DFT results

low-density a-InGaZnO4 model with ρ = 5.24 g·cm⁻³, O atom (of a hydroxyl; neighbours Ga at 1.96 Å (which has 4 O), Zn at 2.04 Å (5 O), In at 2.52 Å (6 O); H at 0.984 Å; 0.98 Å from the defect) at interstitial H (charge +1; as a hydroxyl; nearest metals Ga at 2.4 Å, Zn at 2.5 Å, In at 2.9 Å, Zn at 2.9 Å and Zn at 3.0 Å) by HSE06 ΔSCF on r²SCAN geometries (remark: a learned potential made the glass; includes a lasting rearrangement of the glass; without the cell's charged background, about 0.2 eV higher per unit of positive charge) -> XPS chemical shift ΔEb of the O 1s level relative to its mean in the defect-free film 1.82 eV
amorphous In-Ga mixed oxide with a molar In-to-Ga ratio of 2:1, In atom (bonded to 5 O at 2.02 to 2.26 Å), undefected host, quenched structure no. 1 by LAK on r²SCAN geometries (remark: such values missed their lab check, which had only other elements; a learned potential made the glass) -> ¹¹⁵In nuclear quadrupole coupling constant (C_Q) 121 MHz
amorphous In-Ga mixed oxide with a molar In-to-Ga ratio of 1:1, Ga atom (bonded to 4 O; 3.57 Å from the defect) at an O vacancy (charge +2; the missing O was bonded to 2 In and 1 Ga; nearest metals In at 2.1 Å, In at 2.7 Å, Ga at 3.0 Å, Ga at 3.1 Å and Ga at 3.2 Å) by r2SCAN (remark: not checked against measurements; a learned potential made the glass; includes a lasting rearrangement of the glass; without the cell's charged background, about 0.2 eV higher per unit of positive charge; with the core hole its sign may differ) -> Ga 1s XPS binding energy shift (initial-state approximation) referenced to the mean of all Ga sites in the defect-free film -0.08 eV, change in the atom's initial-state Ga 1s binding energy on introducing the defect -0.23 eV
Rh single atom + V_S(top) in free-standing 1T-HfS2 monolayer, at the saddle point for penetration through the sheet by r²SCAN+rVV10 -> out-of-plane position relative to the sheet center plane 0.03 Å, QTAIM charge of Rh -0.55 e, Hirshfeld moment on Rh 0.20 μB, total magnetic moment 1 μB, minimum Rh–Hf separation 2.45 Å, minimum Rh–S separation 2.56 Å
CH3CC* → CH2CC* + H* step on the Ni-terminated δ-Ni2Si(100) slab (axes b < a < c) by harmonic transition-state theory on RPBE//rev-vdW-DF2 -> log10 of the rate constant of the forward reaction in s⁻¹ at 200 °C -0.8, log10 of the rate constant of the forward reaction in s⁻¹ at 300 °C 1.3, log10 of the rate constant of the forward reaction in s⁻¹ at 400 °C 2.8, log10 of the backward rate constant in site⁻¹ s⁻¹ at 300 °C and unit coverages 8.0
ruthenium aluminide (space group Pm-3m, cubic), freestanding nanowire (growth direction [110], diameter 0.57 nm), 8 atoms per unit cell, composition Al4Ru4 by r2SCAN (remark: this method missed its lab check on elements' work functions; magnetic here, unlike the bulk, perhaps spuriously) -> Φ 4.20 eV
amorphous indium gallium zinc oxide with an atomic ratio of In:Ga:Zn = 4:1:1, In atom (with a share of the trapped electrons; neighbours O at 2.15, 2.15, 2.22 and 2.30 Å; nearest metal In at 2.98 Å; 1.91 Å from the defect) at an O vacancy (charge 0; the missing O was bonded to 4 In; nearest metals In at 1.7 Å, In at 1.9 Å, In at 2.4 Å, In at 2.7 Å and In at 3.5 Å) by r2SCAN (remark: not checked against measurements; a learned potential made the glass; with the core hole its sign may differ) -> In 1s XPS binding energy shift (initial-state approximation) referenced to the mean of all In sites in the defect-free film 0.41 eV, change in the atom's initial-state In 1s binding energy on introducing the defect 0.55 eV
H-capped Si0.5Ge0.5(100)-(2×1) (one H per dimer atom) after uptake of 4.9 HCl per nm², removal of one surface atom as SiCl4(g), cell area 1.23 nm² by HSE06//r²SCAN+rVV10 (remark: not checked against measurements; a rebuilt layer, which a real surface needn't reach; an upper bound; one random arrangement of the alloy) -> E_removal (easiest site found, any ligands from the surface) 1.00 eV
w-ZnO:Ca with Ca at 25% of cation sites, fully relaxed, single Zn36Ca12O48 SQS, single domain by LDA (remark: not checked against measurements) -> stiffness coefficient C11 182 GPa, stiffness coefficient C12 121 GPa, stiffness coefficient C13 109 GPa, stiffness coefficient C33 143 GPa, stiffness coefficient C44 35 GPa
non-polar orthorhombic (Pbcn) HfO2 with Gd on 3.12% of the cation sites and Ta on 3.12% of the cation sites, stress-free, one quasi-random Hf30GdTaO64 cell by PBEsol (remark: not checked against measurements) -> shortest lattice parameter of the pseudocubic cell 4.917 Å, length of the middle pseudocubic axis 5.205 Å, maximum pseudocubic lattice parameter 5.718 Å
free pair of neutral palladium and iodine atoms, energetically most favorable electronic state identified by scalar-relativistic r²SCAN -> ΔE from the lowest to the next-lowest electronic configuration found at R = 0.35 Å 0.15 eV, ΔE from the lowest to the next-lowest electronic configuration found at R = 0.4 Å 0.02 eV, ΔE from the lowest to the next-lowest electronic configuration found at R = 0.45 Å 0.29 eV, ΔE from the lowest to the next-lowest electronic configuration found at R = 0.6 Å 0.64 eV, ΔE from the lowest to the next-lowest electronic configuration found at R = 0.7 Å 0.42 eV, ΔE from the lowest to the next-lowest electronic configuration found at R = 0.8 Å 0.09 eV
step in which adsorbed CH3C(C)C(C)CH3 and adsorbed O react to give adsorbed CH3C(C)C(C)CH2 and adsorbed OH on Ru(0001) by r²SCAN+rVV10//rev-vdW-DF2 (remark: not checked against measurements) -> reaction energy relative to isolated adsorbed species, without coadsorbate interactions 0.61 eV
free pair of neutral argon and lanthanum atoms, lowest electronic state found, relative to the separated-atom limit by scalar-relativistic MP2 (remark: not checked against measurements) -> energy relative to the separated atoms at R = 0.9 Å 263.7 eV, energy relative to the separated atoms at R = 1 Å 182.4 eV, energy relative to the separated atoms at R = 1.1 Å 126.0 eV, energy relative to the separated atoms at R = 1.2 Å 86.89 eV, energy relative to the separated atoms at R = 1.3 Å 60.95 eV, energy relative to the separated atoms at R = 1.4 Å 43.16 eV
gaseous MoCp2F⁺, singlet, cation of: bis(cyclopentadienyl)fluoromolybdenum by ωB97X-D3(BJ) -> zero-point vibrational energy 4.766 eV
gaseous InOBr, name: bromooxoindium by PBE0-D3(BJ)//ωB97X-D3(BJ) (remark: not checked against measurements) -> IP_vert 9.33 eV, AIE (cation rearranges) 8.56 eV, E(neutral) − E(anion) with both at the neutral equilibrium geometry 1.10 eV, adiabatic electron affinity 2.15 eV, vertical photodetachment energy of the anion 3.10 eV
gas-phase reaction SiMe3(NHEt) → SiMe3 + NHEt by PBE0-D3(BJ) -> d(Si-N) to the leaving ligand in the reactant 1.725 Å, Wiberg-Mayer bond order to the leaving group (total) 0.87, relaxed force constant of the bond that breaks 394 N/m, QTAIM charge of the leaving ligand in the reactant -0.79 e, De (frozen fragment geometries) 425 kJ mol⁻¹